Calculated properties

Crystal; Space group; Method; Result
tetragonal Tm2MgGe2; P4/mbm; r2SCAN; "reflectance at a wavelength of 450 nm 48 %; reflectance at a wavelength of 550 nm 50 %; reflectance at a wavelength of 633 nm 48 %; reflectance at a wavelength of 650 nm 47 %"
triclinic V7Sb3O24; P1; r²SCAN+U; net magnetization 0.044 T
monoclinic Y6SnAs2S3; C2/m; r2SCAN; "occupied As 4s band centre relative to EF -11.33 eV; electron occupation of the 4p subshell per arsenic atom 4.0; occupied As 4p band centre relative to EF -3.21 eV; electron occupation of the 3p subshell per sulfur atom 4.7; occupied S 3p band centre relative to EF -5.15 eV"
tetragonal BaSr2In2; P4/mbm; r2SCAN; "visible transmittance T_vis at a film thickness of 10 nm 47 %; spectral extent of optical hyperbolicity 0.00 eV; average interband contribution to Im(ε) in the 800–2500 nm range 27"
hexagonal LaAu2Al3; P6/mmm; r2SCAN; "reflectance dip wavelength 620 nm; reflectivity at the dip 57 %"
tetragonal La2Y2CBi2; I4/mmm; r²SCAN+rVV10; "Vzz(C) 0.71 ×10²¹ V/m²; EFG asymmetry (C) 0.00; Vzz(Bi) -2.82 ×10²¹ V/m²; EFG asymmetry (Bi) 0.00; size of the Bi NMR quadrupolar coupling CQ 28.8 MHz; maximum bismuth nuclear quadrupole resonance (NQR) frequency 4.79 MHz"
orthorhombic KSrPS4; Pnma; r²SCAN+rVV10 shifted to the HSE06 gap; "refractive index extrapolated to infinite wavelength 2.04; optical permittivity ε_opt 4.16; refractive index at 589 nm 2.10; long-wavelength birefringence 0.012; birefringence at 589 nm 0.015; Abbe number Vd 23"
PdCd2In; P63/mmc; r2SCAN; "Vzz(Pd) -2.70 ×10²¹ V/m²; EFG asymmetry (Pd) 0.00; size of the Pd NMR quadrupolar coupling CQ 43.0 MHz; maximum palladium nuclear quadrupole resonance (NQR) frequency 12.9 MHz; Vzz(Cd) -4.69 ×10²¹ V/m²; EFG asymmetry (Cd) 0.00"
tetragonal BaMgIn; P4/nmm; r2SCAN; "N_5d(EF) of Ba in states/(eV·Ba atom) 0.68; N_5s(EF) of In in states/(eV·In atom) 0.025; N_5p(EF) of In in states/(eV·In atom) 1.07"
orthorhombic LaNi2Al; Pmmn; r2SCAN; "electron occupation of the 3p subshell per aluminum atom 2.4; occupied Al 3p band centre relative to EF -2.79 eV"
TiCu2Zn; F-43m; r2SCAN; "σ_abs/V for a small spherical nanoparticle in water at λ = 400–700 nm 16 μm²/μm³; σ_abs/V for a small spherical nanoparticle in water at λ = 700–1350 nm 6.0 μm²/μm³"
monoclinic Y4TiO4Se4; C2/m; r2SCAN; "Bader partial charge averaged over Y sites 2.13 e; Bader partial charge averaged over Ti sites 1.97 e; Bader partial charge averaged over O sites -1.39 e; Bader partial charge averaged over Se sites -1.24 e"
cubic Cs2NaUBr6; Fm-3m; r²SCAN+U; "Vzz(Cs) 0.00 ×10²¹ V/m²; Vzz(Na) 0.00 ×10²¹ V/m²; Vzz(U) 0.00 ×10²¹ V/m²; Vzz(Br) 6.24 ×10²¹ V/m²; EFG asymmetry (Br) 0.00; size of the Br NMR quadrupolar coupling CQ 46.6 MHz"
tetragonal Sc2MgPt4Ga; P4/mmm; r2SCAN; "real part ε1 of the complex permittivity for 633 nm light -7.7; ε2 at 633 nm 13"
orthorhombic Tl2SbF5; Cmcm; r²SCAN+rVV10; "first-neighbor distance r(Sb–F) 1.97 Å; first-neighbor distance r(Tl–F) 2.69 Å"
Li3Pb2NpSe6; C2/m; r²SCAN+rVV10; "Bader partial charge averaged over Li sites 0.90 e; Bader partial charge averaged over Pb sites 0.95 e; Bader partial charge averaged over Np sites 1.89 e; Bader partial charge averaged over Se sites -1.08 e"
tetragonal TiVCo2; P4/mmm; r2SCAN; "volume dependence of the magnetic moment, ∂ln m/∂ln V 1.16; hydrostatic bulk modulus 184 GPa"
orthorhombic LaGa2Al; Ama2; r2SCAN; "imaginary part of the dielectric constant due to interband transitions at 0.5 eV 40; imaginary part of the dielectric constant due to interband transitions at 0.75 eV 39; imaginary part of the dielectric constant due to interband transitions at 1 eV 39; imaginary part of the dielectric constant due to interband transitions at 1.25 eV 42; imaginary part of the dielectric constant due to interband transitions at 1.5 eV 44; imaginary part of the dielectric constant due to interband transitions at 2 eV 27"
Sc3HfAl8; R3m; r2SCAN; calculated Eg (with SOC) 0.00 eV
tetragonal Co4Pt3; I4/mmm; r²SCAN+SOC; "magneto-crystalline anisotropy energy density K_MCA -3.28 MJ/m³; MCA energy -0.46 meV per magnetic atom; spin-only saturation magnetization μ₀M_s 1.14 T"
Ba2Cu7(AsO4)6; P-1; r²SCAN+U; "Vzz(Ba) -9.16 ×10²¹ V/m²; EFG asymmetry (Ba) 0.12; size of the Ba NMR quadrupolar coupling CQ 52.2 MHz; maximum barium nuclear quadrupole resonance (NQR) frequency 26.2 MHz"
monoclinic C14H10Br2Cu2N4; C2/c; r²SCAN+rVV10; "electron occupation of the 3d subshell per copper atom 9.7; occupied Cu 3d band center relative to the valence band maximum -1.49 eV; electron occupation of the 2p subshell per carbon atom 2.4; occupied C 2p band center relative to the valence band maximum -6.28 eV; electron occupation of the 2p subshell per nitrogen atom 3.2; occupied N 2p band center relative to the valence band maximum -5.87 eV"
triclinic Au2InSbSe4; P1; r²SCAN+rVV10; "electron occupation of the 5d subshell per gold atom 9.6; occupied Au 5d band center relative to the valence band maximum -3.29 eV; electron occupation of the 5s subshell per indium atom 1.1; occupied In 5s band center relative to the valence band maximum -6.13 eV; electron occupation of the 5p subshell per indium atom 1.6; electron occupation of the 5s subshell per antimony atom 1.9"
orthorhombic LaY2Cu4Ge4; Immm; r2SCAN; "perceptual lightness L* 74; color coordinate a* -1; colour coordinate b* -2; C* value in CIELAB color space 2"
LaYTe3; Cmcm; HSE06; calculated band-gap energy 0.57 eV
hexagonal Ni2Cu3In; P6/mmm; r2SCAN; "11 component of the elastic stiffness tensor in Voigt notation 237 GPa; 12 component of the elastic stiffness tensor in Voigt notation 126 GPa; 13 component of the elastic stiffness tensor in Voigt notation 86.6 GPa; 33 component of the elastic stiffness tensor in Voigt notation 268 GPa; 44 component of the elastic stiffness tensor in Voigt notation 49.2 GPa"
hexagonal rubidium zinc fluoride; -; r2SCAN; "B/G 2.17; longitudinal elastic wave velocity (vl) 4.78 km/s; transverse sound velocity 2.56 km/s; average speed of sound 2.85 km/s; Debye temperature 349 K; κ_min 0.93 W/(m K)"
monoclinic NaSn2VCl8; P2/m; r²SCAN+U+rVV10; "Vzz(Na) 0.99 ×10²¹ V/m²; EFG asymmetry (Na) 0.66; size of the Na NMR quadrupolar coupling CQ 2.49 MHz; maximum sodium nuclear quadrupole resonance (NQR) frequency 1.33 MHz; Vzz(Sn) -5.60 ×10²¹ V/m²; EFG asymmetry (Sn) 0.08"
ScZr2Ga2; P4/mbm; r2SCAN; "mean Bader basin volume V_Bader of Sc 13.1 Å^3; mean Bader basin volume V_Bader of Zr 18.9 Å^3; mean Bader basin volume V_Bader of Ga 24.6 Å^3"
hexagonal Ca6Pd2Si; P-62m; r2SCAN; "imaginary part of the dielectric constant due to interband transitions at 0.5 eV 37; imaginary part of the dielectric constant due to interband transitions at 0.75 eV 21; imaginary part of the dielectric constant due to interband transitions at 1 eV 16; imaginary part of the dielectric constant due to interband transitions at 1.25 eV 21; imaginary part of the dielectric constant due to interband transitions at 1.5 eV 13; imaginary part of the dielectric constant due to interband transitions at 2 eV 13"
hexagonal LaY2Al6; P6/mmm; r2SCAN; "real part ε1 of the complex permittivity for 633 nm light 4.6; ε2 at 633 nm 25"
monoclinic Ni4Rh2Zn; C2/m; r2SCAN; formation enthalpy -0.07 eV/atom